{"compound": "amorphous SiO2 surface bearing 1.4 free OH groups per square nanometer", "system": "etch step (*O)3Si(OH) + H2O(g) + H2O(g) → (*O)2Si(OH)2 + *OH + H2O(g) (H2O breaking the Si-O back bond, with a second H2O as the proton's relay), at the Si that starts bonded to O at 1.62, O at 1.63, O at 1.65 and O at 1.66 Å, whose 1.66 Å bond breaks, 1.45 nm² cell", "method": "HSE06-D3(BJ)//r2SCAN+rVV10 with a ωB97M-V cluster correction", "remark": "r2SCAN+rVV10 missed its lab check on barriers; one patch of a glass that a learned potential made; one site of one small amorphous model; the barrier may be largely the molecule's release from another site; the surface is metastable, as it has a lower form", "ΔE‡ relative to the adsorbed reactants [eV]": 0.52, "transition-state energy relative to the separated reactants [eV]": -0.77, "activation energy of the reverse reaction starting from the adsorbed products [eV]": 1.37, "overall activation barrier including desorption (largest uphill energy difference from any state to a later one) [eV]": 0.52}
{"compound": "zinc-blende ZnS(110) surface at a H2S coverage of one per top Zn, with one third of the H2S present as SH + H", "system": "reaction S-H* + AlMe3 → S-AlMe2* + CH4 (first ligand exchange), 1.22 nm² cell", "method": "r2SCAN+rVV10", "remark": "this method missed its lab check on barriers; the reference surface relaxed to a lower form", "forward reaction barrier from the adsorbed state [eV]": 0.25, "transition-state energy relative to the separated reactants [eV]": -0.72, "reverse reaction barrier relative to the adsorbed product state [eV]": 1.96}